Compound & Case & Theory & Remark & Result \\
\hline
an isolated pair of neutral Ne and Pd atoms & lowest electronic state found, head-on collision, by centre-of-mass energy & scalar-relativistic CCSD(T) & not checked against measurements & minimum interatomic separation R$_{min}$ in a collision at 1000 eV 0.4846 angstrom; minimum interatomic separation R$_{min}$ in a collision at 3000 eV 0.3178 angstrom \\
Ag_5 on graphene & lowest form found, unreacted with the surface & rev-vdW-DF2 & the same calculation in r2SCAN+rVV10 missed its lab check; the program warned about an electronic state & energy per atom to break the cluster up completely into isolated adatoms on the surface 1.23 eV; energy required to detach a single atom from the cluster onto the bare surface as an isolated adatom 1.56 eV; energy per atom above the bulk-metal reference 1.35 eV; cluster binding energy per atom with respect to atoms in vacuum (> 0 if bound) 1.42 eV; fragmentation energy into adsorbed clusters of 3 and 2 atoms 1.58 eV \\
Sn_Ga+F near the a-SiO$_2$/a-InGaZnO$_4$ interface (model 2) & 2.5 Å into the amorphous InGaZnO4 from interface 1 & HSE06 hybrid DFT & one site in one model; includes a wider rearrangement of the stack; not checked against measurements & energy of reaction for passivation, atoms referenced to F$_2$ molecules, Fermi energy at midgap of a-InGaZnO$_4$ (negative = exothermic) -1.56 eV; passivation energy relative to HF less 1/2 H$_2$, E$_F$ at midgap of amorphous InGaZnO$_4$ (negative if exothermic) 1.34 eV \\
bilayer of WSSe (Se-W-S from the bottom) on MoSSe (Se-Mo-S from the bottom) in AbA AbA stacking & sites lettered from the bottom, anions in capitals, strained to a common lattice & optB86b-vdW & not checked against measurements; sensitive to the choice of valence shells & energy difference ΔE with respect to the AbA BcB stacking order 66.28 meV per unit cell; van der Waals gap (distance between facing atomic planes) 3.708 angstrom \\